First-principles data

| Compound | Symmetry | System | Method | Remark | Result |
|---|---|---|---|---|---|
| amorphous In-Ga-O with In:Ga = 2:1 | - | metal with a share of the trapped electrons at an O vacancy holding one H (charge -1; with two electrons trapped on metals) | LAK ΔSCF on r2SCAN geometries | not checked against measurements; a learned potential made the glass; without the cell's charged background, about 0.2 eV higher per unit of positive charge; most sites may ionize in a larger cell; some sites aren't minima in HSE06; some sites include a lasting rearrangement of the glass; most sites are probably less stable than at charge +1 | minimum In 3d core-level binding-energy shift over 26 In sites (relative to the In mean in the defect-free film) -0.76 eV; In 3d binding energy minus its mean over In atoms in the defect-free film, highest of 26 sites where the atom in question is In -0.09 eV; ΔE$_{B}$(In 3d) relative to the In average in the defect-free film (mean of the 3 sites coordinated to 3 O) -0.54 eV; mean In 3d binding-energy shift of the 3 sites coordinated by 3 O and 1 H, referenced to the mean for In in the defect-free film -0.19 eV; ΔE$_{B}$(In 3d) relative to the In average in the defect-free film (mean of the 13 sites coordinated to 4 O) -0.45 eV; ΔE$_{B}$(In 3d) relative to the In average in the defect-free film (mean of the 4 sites coordinated to 5 O) -0.47 eV |
| zinc-blende InP | F-43m | Ru on In's site, charge +1, atom: In with 4 P at 2.55 to 2.63 Å, 4.1 Å from the defect | HSE06 ΔSCF on r2SCAN geometries | such values missed their lab check, which had only other elements; one k-point can split like atoms by about 0.3 eV | In 3d core-level shift relative to the perfect crystal 0.20 eV |